crystal, space group, theory, volume [Å³ per atom]
AuAgLa4Li2O4Se4, I-42m, MACE-MPA-0 (machine-learned potential), 19.5